Computed values

When an Al atom occupying a Ge lattice site next to a N atom occupying an O lattice site in rutile GeO₂ (P4₂/mnm) (charge +1, spin 1/2, about C1 symmetry, nucleus: Ge with 5 O at 1.84 to 1.92 Å and 1 N at 1.94 Å, 1.94 Å from the atom with the most spin) is calculated with PBEsol on HSE06 geometries (remark: this charge is never the stable one; the sign means little, as η is near 1), the ⁷³Ge NQCC (eQV_zz/h) is -23.3 MHz.